Simulation summary

Crystal & Symmetry & Functional & Net moment [μB per atom] \\
\hline
AlLi$_{3}$H$_{6}$ & R$\bar{3}$ & HSE06 & 0.00 \\